Calculated properties

Q: What does binary-encounter-Bethe (BEB) theory on Hartree-Fock orbitals with an ωB97M-V threshold give for gaseous Ge(NHMe)(NEtMe) (name: (ethylmethylamido)(methylamido)germanium) (remark: not checked against measurements)?
A: The peak electron-impact TICS is 19.7 Å² and the electron energy at the peak of the ionisation cross section is 71 eV.

Q: What does binary-encounter-Bethe (BEB) theory on Hartree-Fock orbitals with an ωB97M-V threshold give for gaseous Fe(CO)2(NO)2 (name: dicarbonyldinitrosyliron) (remark: not checked against measurements; its ionization threshold is unsure; Hartree-Fock's electronic state may differ from DFT's; spin-contaminated)?
A: The peak electron-impact TICS is 12.5 Å² and the electron energy at the peak of the ionisation cross section is 106 eV.